First-principles data

With DFT-PBEsol, we obtain for a neutral Si interstitial in CaLaAgSi3 in Fmmm (24-atom cell) a density of electronic states g(E) within roughly 0.4 eV on either side of the Fermi level of 0.388 states/eV per atom.

With r2SCAN+SOC, we obtain for the (11-20) surface of Ge5S2Se2Te in R3m (5.9 Å film) (remark: doubtful: it includes the strain energy of another functional's geometry) a surface formation energy of 0.31 J m⁻².

Calculations on an As dopant on a P site (As_P) (8-fold site) in strontium mercury phosphide (Sr2HgP2) in Cmc21, No. 36 (1 out of 12) with OFR2 yield a calculated largest gap near EF of 0.486 eV and a calculated ε(lowest unoccupied) − ε(highest occupied) of 0.486 eV.

With DFT-r2SCAN, we obtain for the (010) surface of KSr2RuO5 in Immm (9.1 Å film) (remark: not the ground state) a density of electronic states g(E) within roughly 0.2 eV on either side of the Fermi level of 0.199 states/eV per atom, a spin polarisation in the vicinity of the Fermi level of 34.28 % and a maximum local spin moment of 1.547 Bohr magnetons.